Calculated properties

With PET-OMat-S (machine-learned potential), we obtain for Zn2HgCd3Te6 (#156) (pressurized to 1.5 GPa) (remark: without LO-TO splitting) a highest Γ-point phonon frequency of 184 cm⁻¹.